First-principles data

Within r2SCAN+rVV10, FrLaMnSe3 (Cmcm) is found to have a sizes of spin moments (with spin-orbit coupling, Mn) of 4.18 μB.